Calculations on the reaction cyclo[CH(SiH3)CHCHCHCH]* → cyclo[CH(SiH2)CHCHCHCH]* + H* on Si/Ti-terminated C54-TiSi2(131) (axes a < b < c) with RPBE//rev-vdW-DF2 (remark: not checked against measurements; an adsorbate has partly split) yield a surface reaction energy ΔE, each adsorbate in its own cell of -0.07 eV.